Calculated properties

Pb6Se4S (C2, monoclinic) by DFT-HSE06 => mixing enthalpy with respect to C2/m Pb6S5 and C2/m Pb6Se5 5.125 meV/atom